{"compound": "Al3InSb4", "space_group": "P-43m", "system": "neutral Al-on-Sb antisite, 32-atom cell, from the pure elements", "method": "r²SCAN", "remark": "doubtful: it includes the strain energy of another functional's geometry", "ΔEf [eV]": 2.40}